Bi 4f in Bi2MgO6 (magnesium bismuthate) (P42/mnm, no. 136) (reference: bismuth, in space group 166) was studied in r2SCAN, where its electron binding energy with the valence band edge E_v taken as zero equals 156.40 eV, its BE shift equals -0.60 eV, its initial-state CLS equals -1.24 eV and its core-level shift due to final-state effects equals 0.65 eV.

the magnesium zinc tin arsenide MgZnSn2As4 (I-4, no. 82) (at T = 300 K) was studied in r²SCAN+rVV10, where its median MFP of heat-carrying phonons equals 210 nm, its median group velocity v_g of the heat carriers equals 2.1 km/s and its median lifetime of the phonons responsible for heat conduction equals 87 ps.